First-principles data

PbGeO<sub>4</sub> in No. 88
functional: DFT-r2SCAN
G-modulus: 49 GPa
Young's modulus: 132 GPa

K2Ir8BeAl5Ge2 in I4/mmm
functional: DFT-r2SCAN
G-modulus: 33 GPa
Young's modulus: 76 GPa